Crystal; System; Theory; Remark; Result
amorphous In-Ga-Zn oxide (In:Ga:Zn = 3:1:2); "O atom (bonded to 1 In and 2 Ga; 3.53 Å from the defect) at interstitial H (charge -1; as a hydroxyl; nearest metals Ga at 2.3 Å, Zn at 2.6 Å, In at 2.7 Å, Ga at 2.8 Å and In at 2.8 Å)"; r2SCAN meta-GGA; "not checked against measurements; a learned potential made the glass; it may ionize in a larger cell; metals trap two of the electrons, and in HSE06 such forms are almost never as stable as charge +1; without the cell's charged background, about 0.2 eV higher per unit of positive charge; with the core hole its sign may differ"; "initial-state O 1s binding-energy shift (relative to its element's mean in the defect-free film) 0.21 eV; initial-state O 1s binding-energy shift (relative to the same atom without the defect) 0.10 eV"
AlH(CH3) adsorbed on Al-terminated Al3Ti(110) precovered with 3.6 N(CH3)2 per nm²; 1.4 nm² cell; optB88-vdW//rev-vdW-DF2; "the same calculation in rev-vdW-DF2 missed its lab check on clean surfaces; the layer rearranges into a higher form than its reference, and a lower one may exist"; "formation energy (against Al(s) and CH4(g)) -0.38 eV; change in adsorption energy from the clean surface (positive if weaker) -0.11 eV"
formation of SiF₃(OAsH₂) and H₂O from SiF₃(AsH₂) and H₂O₂ in aqueous solution; non-ionized species at 1 mol·L⁻¹ in pure water, solvent not modeled explicitly; LC-ωPBE-D3(BJ)/SMD//B3LYP-D4; checked against only a few measurements; Gibbs energy of reaction at 25 °C -383.4 kJ/mol
the reaction CH3OH* → CH3O* + H* on Ru(0001) precovered with 1.9 (MeCp) per nm²; 1.59 nm² cell; r2SCAN+rVV10//rev-vdW-DF2; the same calculation in rev-vdW-DF2 missed its lab check on clean surfaces' barriers; "activation barrier from the adsorbed reactant 0.64 eV; reverse activation barrier from the separately adsorbed products 1.55 eV"
P-4m2 GaAlAs₂ with 3.4×10²⁰ Si atoms/cm³ occupying 3.12% of the Al positions; ordered alloy, neutral dopants in a periodic supercell, undoped r2SCAN lattice parameters, without SOC; LAK on r2SCAN geometries; "the same calculation in HSE06 missed its lab check; the sampled k-points may miss some valleys"; "Fermi level above the valence band edge 2.095 eV; rise of the absorption edge 0.153 eV; optical effective mass of the electrons 0.311 m_e; unscreened plasma energy 1.23 eV"
clean (2 × 1) Ge(001) surface; "band of the Ge-B stretch of BH2 bonded to two Ge (mixed with the skeletal bend at GeH bonded to B and two Ge; the higher in wavenumber of 2 such; one mode per cell) at the reacting site after the step BH3(g) → BH2* + H* (at the two atoms of one dimer (bare Ge and bare Ge)), 2.6 nm² per periodic cell"; rev-vdW-DF2; "other bonds also changed, which the equation doesn't show; the product may have lower forms"; harmonic wavenumber 560 cm-1
a-HfO₂ on a-Al₂O₃; "O atom (bonded to 2 Al at 1.70 to 1.76 Å with an angle of 145°; 4.4 Å from the defect's centre; 5.5 Å into the amorphous Al2O3 from the other interface) at an O vacancy (charge 0; 4.2 Å into the amorphous Al2O3 from the interface) in a stack"; PBEsol ΔSCF on HSE06 geometries; "atoms' shifts narrowly missed their lab check; one small model of the interface"; final-state (screening) part of the O 1s shift (relative to the mean line inside the amorphous Al2O3 without the defect) 0.02 eV
a-InGaZnO (In:Ga:Zn = 1:2:1); "O atom (bonded to 1 In and 2 Ga; 2.92 Å from the defect) at an O vacancy with one H 3.5 Å away (charge -1; as H on metal; the missing O was bonded to 1 In and 2 Ga; the metals nearest to the vacant site are In at 1.5 Å, Ga at 1.7 Å, In at 2.6 Å, Ga at 2.9 Å and Ga at 3.2 Å)"; r2SCAN meta-GGA; "not checked against measurements; a learned potential made the glass; metals trap two of the electrons, and in HSE06 such forms are almost never as stable as charge +1; without the cell's charged background, about 0.2 eV higher per unit of positive charge; with the core hole its sign may differ"; "initial-state O 1s binding-energy shift (relative to its element's mean in the defect-free film) -0.29 eV; initial-state O 1s binding-energy shift (relative to the same atom without the defect) -0.21 eV"